DFT results

At the r²SCAN + T-matrix and Boltzmann transport level, O at the C position (O$_{C}$) in 3C-silicon carbide (charge +2, no free-carrier scattering, 1e20 defects/cm³) (remark: this method missed its lab check on dopants that give free carriers; the defect's scattering is probably a little low; may not be converged in the phonon mesh) shows a phonon thermal conductivity k$_{ph}$ at room temperature for a Casimir length of 20 nm of 32.4 W/mK, a phonon thermal conductivity k$_{ph}$ at room temperature for a Casimir length of 100 nm of 77.7 W/mK and a phonon thermal conductivity k$_{ph}$ at room temperature for a Casimir length of 1000 nm of 144 W/mK. According to HSE06 (partly with r²SCAN force constants) + T-matrix and Boltzmann transport, Ca at the In position (Ca$_{In}$) in indium gallium zinc oxide (space group R3m) (ordered model, charge -1, no free-carrier scattering, 1e20 defects/cm³) (remark: the same calculation in r2SCAN missed its lab check on dopants that give free carriers; the defect's scattering is probably a little low; the real, disordered material conducts heat much less well) has a phonon thermal conductivity normal to the c-axis at room temperature of 26.1 W/mK and a c-axis lattice thermal conductivity κ$_L$ at room temperature of 18.7 W/mK.